Calculated properties

According to r2SCAN+rVV10, monoclinic C20H11NO2 in No. 15 has a quadrupole coupling size (N) of 3.92 MHz and a highest NQR line (N) of 3.00 MHz. At the r2SCAN meta-GGA level, orthorhombic BaCs2Pb4 in No. 63 shows a quadrupole coupling size (Ba) of 58.4 MHz and a highest NQR line (Ba) of 30.5 MHz. According to r2SCAN+U, orthorhombic CrVO4 (chromium(III) vanadate) in No. 74 has a quadrupole coupling size (V) of 11.2 MHz and a highest NQR line (V) of 2.37 MHz. At the r2SCAN meta-GGA level, rhombohedral CoGaRu2Sc4 in No. 166 shows a quadrupole coupling size (Ru) of 11.0 MHz, a highest NQR line (Ru) of 3.23 MHz, a field gradient Vzz (Ga) of -0.25 ×10²¹ V/m², a field gradient's asymmetry (Ga) of 0.58, a quadrupole coupling size (Ga) of 1.01 MHz and a highest NQR line (Ga) of 0.534 MHz. According to r2SCAN meta-GGA, hexagonal Ge2MnNi3 in No. 194 has a quadrupole coupling size (Ge) of 50.6 MHz and a highest NQR line (Ge) of 8.44 MHz. According to r2SCAN meta-GGA, tetragonal AuPdV in No. 107 has a quadrupole coupling size (Pd) of 53.7 MHz and a highest NQR line (Pd) of 16.1 MHz. At the r2SCAN meta-GGA level, tetragonal Cu2ScSr in No. 123 shows a quadrupole coupling size (Sc) of 16.7 MHz, a highest NQR line (Sc) of 3.57 MHz, a field gradient Vzz (Cu) of -2.42 ×10²¹ V/m², a field gradient's asymmetry (Cu) of 0.00, a quadrupole coupling size (Cu) of 12.9 MHz and a highest NQR line (Cu) of 6.43 MHz. At the r2SCAN meta-GGA level, orthorhombic CoRu in No. 51 shows a quadrupole coupling size (Ru) of 17.4 MHz and a highest NQR line (Ru) of 5.06 MHz.